Computed values

When an O atom (bonded to 1 Ga and 2 Zn; 2.82 Å from the defect) at an O vacancy holding two H (charge 0; as two H on metals; the missing O was bonded to 1 In, 1 Ga and 1 Zn; nearest metals Zn at 2.1 Å, In at 2.1 Å, Zn at 2.7 Å, Ga at 3.0 Å and Ga at 3.1 Å) in amorphous InGaZnO4 (cooled at 3 K/ps) is calculated with HSE06 on r2SCAN geometries (remark: such values missed their lab check; a learned potential made the glass), the C_Q(¹⁷O) is 5.02 MHz.